3R-molybdenum disulfide, gallium incorporated on the molybdenum sublattice (GaMo) / HSE06 (remark: a charge may not be stable; not checked against measurements) / transition level above valence band (-2/-3): 1.20 eV / transition level below conduction band (-2/-3): 0.14 eV
dissociation of adsorbed CH₃CH₂CH₃ into adsorbed CH₃CH₂CH₂ and H on Mo(111) / non-spin-polarized r2SCAN+rVV10//rev-vdW-DF2 in VASP (remark: the same calculation in rev-vdW-DF2 missed its lab check; these minima needn't be the lowest) / forward barrier from the local minimum just before the transition state: 0.556 eV / reverse barrier from the local minimum just after the transition state: 0.469 eV